Calculated properties

We ran RPBE on r2SCAN geometries on interstitially incorporated Ge in amorphous W$_{4}$N (relaxed from the largest voids, mean over sites) (remark: the same calculation in r2SCAN missed its lab check; a learned potential made the glass; some hops end in hardly any well; other atoms move most in some hops; single hops understate the barrier to diffusion) and found that its migration barrier of the lowest-energy single hop, relative to its starting site is 1.91 eV and its solution energy at the saddle point of the lowest-barrier hop, relative to bulk Ge is 2.59 eV.
When interstitially incorporated Mg in amorphous Ru$_{50}$Ti$_{50}$ (relaxed from the largest voids, mean over sites) is calculated with PBEsol on r2SCAN geometries (remark: the same calculation in r2SCAN missed its lab check; a learned potential made the glass; single hops understate the barrier to diffusion), the migration barrier of the lowest-energy single hop, relative to its starting site is 0.75 eV.